r2SCAN+rVV10 predicts that a wurtzite-structured AlN(0001) thin film with ruthenium (0001) top and bottom electrodes shorted together (8 cation planes thick, hcp Ru strained to fit the film, abrupt single-domain model, with 1/3 N added for each outermost cation at its top interface, polarized away from the top interface, at the interface that the polarization points away from) (remark: not checked against measurements) has an areal density of N-N bonds of 4.0 per nm², a shortest length of N-N bonds of 1.41 Å and a mean length of N-N bonds of 1.41 Å.